DFT (PBEsol) predicts that phosphorus incorporated on the carbon sublattice (P_C) in NbMoCN in P6_3mc (sublattice concentration 1/8) (remark: doubtful: it includes the strain energy of another functional's geometry) has a substitution energy of 0.56 eV.
DFT (r2SCAN) predicts that the (100) facet of Al3PAs2 in I-4m2 (film thickness 9.9 Å) (remark: doubtful: it includes the strain energy of another functional's geometry) has a surface energy of 0.92 J/m2.
rev-vdW-DF2 predicts that a neutral Ti vacancy in TiMoSe2Te2 in P-6m2 (24-atom cell) has a density of states within about 0.4 eV of the Fermi level of 0.384 states/eV per atom.
DFT (PBEsol) gives In2AsSb in P-4m2 a volume of 31.3 Å³/atom.
DFT (PBE) predicts that the (110) facet of K2NaCl3 in I4/mmm (film thickness 9.3 Å) has a surface energy of 0.10 J/m2.
DFT (r2SCAN) gives titanium incorporated on the hafnium sublattice (Ti_Hf) (next to 6 C) in Hf4C3N in Pm-3m (sublattice concentration 1/16) a lattice constant a of 4.587 Å, a mean distance from the doped site to its 6 nearest neighbours of 2.260 Å and a change in volume per atom of -1.073 %.
DFT (PBEsol) gives the (100) surface of gamma-TiCu in P4/nmm (6.2 Å film) a surface energy of 2.28 J/m2.
DFT (LDA) gives the (100) facet of Ni4GeSi in Pmn2_1 (film thickness 3.7 Å) a work function of 4.84 eV.
hybrid DFT (HSE06) predicts that NiZrF6 in Fm-3m has a theoretical gap between filled and empty levels of 6.326 eV and a largest spin moment on one atom of 1.788 μB.
DFT (PBEsol) predicts that TiTaC2 in R-3m has a density of states within about 0.2 eV of the Fermi level of 0.295 states/eV per atom and a mean Fermi velocity of 6.799 10⁵ m/s.
DFT (LDA) gives lead incorporated on the indium sublattice (Pb_In) in a sheet of InSe (sublattice concentration 1/18) a theoretical widest gap near the Fermi level of 0.797 eV and a theoretical gap between filled and empty levels of 0.000 eV.
DFT (PBEsol) predicts that the (010) facet of Ni2GeSi in Pmc2_1 (film thickness 16.9 Å) has a work function of 4.44 eV.
r2SCAN+rVV10 gives WMoO6 in Pmc2_1 a theoretical band gap of 1.87 eV.
PBE+D3(BJ) predicts that WMoS2Se2 in P-6m2 has a lattice constant a of 3.211 Å and a lattice constant c of 12.45 Å.
r2SCAN+rVV10 predicts that Hg3Zn3TeS2Se3 in P31m has an elastic Debye temperature of 192.5 K.
DFT (PBEsol) gives Ba2SrCaZr4O12 in I4/mmm a formation energy of -3.34 eV/atom.
DFT (PBE) gives the (11-20) facet of Ni2Ge in P6_3/mmc (film thickness 4.0 Å) a work function of 4.74 eV.
PET-OMat-S+D3(BJ) (machine-learned potential) gives InGaN2 in R3m a volume of 13.6 Å³/atom.
DFT (PBE) gives CdZnAl4O8 in F-43m a theoretical widest gap near the Fermi level of 3.109 eV and a theoretical gap between filled and empty levels of 3.109 eV.
SevenNet-l3i5 (machine-learned potential) gives the (110) facet of rock salt PbSe in Fm-3m (film thickness 10.9 Å) a surface energy of 0.38 J/m2.
rev-vdW-DF2 gives a 2D sheet of Ge2BiSb3Te8 in Cm (thickness of 2 layers) a mean distance to the nearest neighbour of 2.982 Å, a height between the outermost atoms of 25.10 Å and a mean spacing of the layers of 13.93 Å.
TPSS gives a neutral missing aluminum atom (v_Al) (next to 12 Al) in AgAl3 in P4/mmm (biaxially strained by -1% in the (001) plane, cell of 32 atoms) (remark: doubtful: the k-mesh, or the interpolation on it, may be too coarse) a density of states within about 0.4 eV of the Fermi level of 0.362 states/eV per atom.
DFT (PBE) predicts that Li3Cd3Ag6Sn4 in Cm has a formation energy of -0.14 eV/atom.
DFT (r2SCAN) gives Na3CuI4 in P-43m a formation energy of -1.19 eV/atom.